Computed values

Compound	Space group	Case	Functional	Remark	¹⁸¹Ta anisotropic hyperfine parameter b (A∥ = a + 2b) [MHz]
monoclinic HfO2	P21/c	S on O's site next to Ta on Hf's site, charge 0, spin 1/2, on the O site with 3 Hf at a mean 2.08 Å, about C1 symmetry, nucleus: Ta with 6 O at 2.08 to 2.21 Å and 1 S at 2.32 Å, part of the defect and with the most spin	HSE06	transition-metal guests' couplings missed their lab check; the orbital term is left out, and may be large; the isotropic part lacks core polarization; in a test radical the isotropic part was over 25% off the all-electron value	-57.8
wurtzite AlN	P63mc	Ta on Al's site, charge +1, spin 1/2, about Cs symmetry, nucleus: Ta with 5 N at 1.96 to 2.78 Å, part of the defect and with the most spin	PBEsol on HSE06 geometries	transition-metal guests' couplings missed their lab check; the orbital term is left out, and may be large; the isotropic part lacks core polarization	-59.4
HfZrO4	Pc	Si on Hf's site next to Ta on Hf's site, polar orthorhombic phase, Hf and Zr in alternate (001) planes, charge 0, spin 1/2, about C1 symmetry, nucleus: Ta with 7 O at 1.95 to 2.39 Å, part of the defect and with the most spin	PBEsol on HSE06 geometries	transition-metal guests' couplings missed their lab check; this charge is never the stable one; the orbital term is left out, and may be large; the isotropic part lacks core polarization	-59.0
monoclinic ZrO2	-	Al substitutional on Zr complexed with a Ta substitutional on Zr, charge -1, spin 1/2, about C1 symmetry, nucleus: Ta with 7 O at 2.02 to 2.23 Å, part of the defect and with the most spin	DD-PBE0 on HSE06 geometries	transition-metal guests' couplings missed their lab check; the orbital term is left out, and may be large; the isotropic part lacks core polarization	70.4
4H-SiC	P63mc	Ta on Si's site, 4H polytype, charge 0, spin 1/2, on the quasi-cubic site of Si, about C1 symmetry, nucleus: Ta with 5 C at 2.02 to 2.92 Å, part of the defect and with the most spin	PBEsol on HSE06 geometries	transition-metal guests' couplings missed their lab check; not fully relaxed; the orbital term is left out, and may be large; the isotropic part lacks core polarization	-39.3